According to DD-r2SCAN, interstitial C in monoclinic HfO2 in P21/c (net spin 1 μB at charge +3 and 0 μB at charge +2, in a metastable form at charge +3) (remark: one charge is never the lowest (negative U); the host also self-traps holes; such barriers missed their lab check, and real ones can be far lower) has a classical barrier for hole capture at charge state +2 (configuration-coordinate diagram) of 0.00 eV and a non-radiative hole-capture barrier by Marcus theory, starting from charge state +2 of 0.01 eV.